First-principles data

With r2SCAN+rVV10, we obtain for BiIn3Te2 (I4/mmm) an absorption cross section per unit volume of a small sphere in water from 400 to 700 nm of 14 μm²/μm³ and an absorption cross section per unit volume of a small sphere in water from 700 to 1350 nm of 6.4 μm²/μm³.

Calculations on Bi1 Cd1 Cl1 (Cm) with r2SCAN+rVV10 yield a volume of 30.2 A^3/atom.